Computed values

| Formula | Case | Theory | Remark | Initial-state O 1s binding-energy shift (relative to its element's mean in the defect-free film) [eV] | Initial-state O 1s binding-energy shift (relative to the same atom without the defect) [eV] |
|---|---|---|---|---|---|
| low-density non-crystalline InGaZnO4 (mass density 4.75 g/cm³) | O atom (bonded to 2 Ga and 1 Zn; 3.00 Å from the defect) at interstitial H (charge +1; as a hydroxyl; nearest metals Ga at 2.4 Å, In at 2.6 Å, Zn at 2.8 Å, Ga at 3.2 Å and Zn at 3.3 Å) | r²SCAN | not checked against measurements; a learned potential made the glass; without the cell's charged background, about 0.2 eV higher per unit of positive charge; with the core hole its sign may differ | -0.18 | 0.32 |